trigonal HgZnS2 [P3m1, No. 156], gallium on the mercury site (GaHg) (site 3 of 3), site fraction 1/9 / GGA-PBEsol (remark: doubtful) / mean dopant-site bond length (CN = 4): 2.295 angstrom